Simulation summary

Compound	Space group	System	Theory	Result	experiment
strontium scandium oxide (Sr₂Sc₂O₅)	P4/mmm	-1.5% biaxial strain in the (100) plane	DFT-r2SCAN	calculated E_g (direct) 2.534 eV	-
VFe2Ni3	P4/mmm	+2.4% biaxial strain in the (001) plane, other dimensions held	DFT-PBEsol	density of states within about 0.2 eV of the Fermi energy 0.814 states/eV per atom; spin polarization ratio near the Fermi energy -17.57 %; largest local spin magnetic moment μ_spin 2.596 μB; avg. in-plane stress (+ = tension) 9.599 GPa	-
orthorhombic SnSe	Pnma	+3.6% shear strain between [100] and [010]	r2SCAN+rVV10	strong optical absorption onset E_onset at 10 μm⁻¹ 1.548 eV; R at 589 nm 47.64 %; refractive index at a wavelength of 589 nm 4.795; extinction coefficient k at 589 nm 1.746; refractive index at a wavelength of 193 nm 0.980; extinction coefficient k at 193 nm 2.255	unstrained SnSe (Pnma): refractive index = 3.8 (at 589 nm)
AgZnCdTlS4	C2	-	PET-OMat-S+D3(BJ) (machine-learned potential)	mean atomic volume 23.7 Å³/atom	-
Ga₂B₃N₅	Cm	-1.5% biaxial strain in the (010) plane	rMS-RPBEl	calculated bandgap 3.37 eV	-
yttrium gallium titanium nitride (Y₂Ga₂Ti₂N)	I4/mmm	-	DFT-r2SCAN	calculated density 4.571 g cm⁻³; mean nearest-neighbor separation 2.233 Å; lattice constant a 4.871 Å; lattice parameter c 13.07 Å; mean Ti-site bond distance (CN = 9) 2.994 Å	-
Ti-Ag compound Ti₂Ag₅	R-3m	-	LAK	density of states within about 0.2 eV of the Fermi energy 0.529 states/eV per atom	-
tetragonal WO₃	P4/ncc	+2.4% uniaxial strain along [100]	DFT-HSE06	calculated E_g (direct) 1.642 eV	unstrained WO3 (P21/c): smallest direct gap = 3.5 eV (direct optical gap, photoelectrochemical)
hafnium tin telluride (HfSnTe₄)	P-3m1	at 2 GPa	HSE12	calculated bandgap 0.00 eV	-
Hf-Nb-Pt compound Hf₃Nb₃Pt₂	Pmm2	on the lattice of Ta3Nb3Pt2	DFT-r2SCAN	elastic-constant Debye temperature T_D 347.0 K	-
Ti-Co compound Ti₃Co₁₃	P-6m2	-	MEAM (force field)	mean atomic volume 11.5 Å³/atom	-
Ni2ZrSnO6	R3	spins alternating (0001) planes	PBEsol+SOC	magnetization M 0.00 μB/atom	-